Q: What does LDA give for InGeTe3 (R-3)?
A: The compression modulus is 29 GPa.

Task: estimate the PET-OMAD-S (machine-learned potential) result for Zn2AsN3 (Cmc21).
Answer: compression modulus 159 GPa

Task: estimate the PBEsol result for YAuIn5 (P4/mmm).
Answer: compression modulus 67 GPa

Q: What does PET-OMat-S (machine-learned potential) give for Ga2AlAsSb2 (I-4m2)?
A: The compression modulus is 56 GPa.